First-principles data

Task: estimate the DFT-PBE result for TmVSi₃ [P6₃/mmc, no. 194].
Answer: lattice constant a 5.958 Å and lattice constant c 5.408 Å

Task: estimate the PBE+U result for Eu₅CuSb₃ [P6₃/mcm, no. 193].
Answer: lattice constant a 9.574 Å and lattice constant c 7.320 Å